W_Si at the C core of the 90° Shockley partial dislocation in cubic silicon carbide (F-43m, No. 216) (Burgers vector 1/6⟨112⟩, line along ⟨110⟩, glide plane (111), core structure: glide set, with the double-period reconstruction, one defect per 12.3 Å of line) was studied in DFT-r2SCAN (remark: this method missed its lab check in Si), where its binding energy to the dislocation (positive = attractive) for a mid-gap Fermi level, charge state 0 at the core and +1 in the bulk equals 1.79 eV, its segregation energy to the dislocation for charge state +2, sign chosen so that positive means attraction equals 0.79 eV, its segregation energy to the dislocation for charge state +1, sign chosen so that positive means attraction equals 1.34 eV and its segregation energy to the dislocation for charge state 0, sign chosen so that positive means attraction equals 2.31 eV.
Interstitial K at the perfect 60° dislocation in cubic silicon (Fd-3m, No. 227) (Burgers vector 1/2⟨110⟩, line along ⟨110⟩, glide plane (111), core structure: glide set, with a 5/7 ring and its core atoms paired along the line, one defect per 15.4 Å of line) was studied in HSE06 on r²SCAN geometries (remark: the same calculation in r2SCAN missed its lab check), where its binding energy to the dislocation (positive = attractive) at a Fermi level 0.23 eV above the VBM equals 4.37 eV and its binding energy to the dislocation (positive = attractive) at a Fermi level 0.73 eV above the VBM equals 4.37 eV.
Within HSE06 on r²SCAN geometries, P_As at the Ga core of the perfect 60° dislocation in cubic gallium arsenide (F-43m, No. 216) (Burgers vector 1/2⟨110⟩, line along ⟨110⟩, glide plane (111), core structure: glide set, with a 5/7 ring and a single period, one defect per 16.0 Å of line) (remark: the same calculation in r2SCAN missed its lab check in Si) is found to have a binding energy to the dislocation (positive = attractive) at a Fermi level 0.17 eV above the VBM of 0.13 eV and a binding energy to the dislocation (positive = attractive) at a Fermi level 1.08 eV above the VBM of 0.13 eV.